Computed values

| Compound | System | Theory | Remark | Result |
|---|---|---|---|---|
| methylated amorphous SiO2 (a model of SiOCH), with 2.8 Si-CH3 and 1.4 OH per nm² | reaction O-H* + RuCpEt(CO)2 → O-RuEt(CO)2* + CpH (RuCpEt(CO)2 = dicarbonyl(cyclopentadienyl)(ethyl)ruthenium) at a full inhibitor layer of acetic acid (bound by AcOH + OH* → C2H3O2* + H2O; 0.7 per nm²), 1.45 nm² cell | ωB97M-V//r²SCAN+rVV10 | not checked against measurements; one patch of a glass that a learned potential made; the slab may have a lower form | TS energy relative to separated reactants 1.49 eV; transition-state energy relative to the adsorbed state 2.12 eV; change in transition-state energy on inhibition, inhibited minus uninhibited, most favourable site on each surface 0.66 eV; energy of the adsorbed products relative to the separated reactants 1.03 eV; ΔE_rxn (separated reactants → separated products) 2.17 eV |
| clean Ru(0001) | reaction [C4H9S]* + Ru(tmm)(CO)3 → [C4H9S]Ru(tmm)(CO)2* + CO (Ru(tmm)(CO)3 = tricarbonyl(trimethylenemethane)ruthenium) at a full inhibitor layer of butanethiol (bound by BuSH → C4H9S* + ½ H2; 5.7 per nm²), slab cell with a surface area of 1.57 nm² | rev-vdW-DF2//r²SCAN+rVV10 | not checked against measurements; from a constrained structure, not a true saddle | TS energy relative to separated reactants 6.54 eV; transition-state energy relative to the adsorbed state 6.85 eV |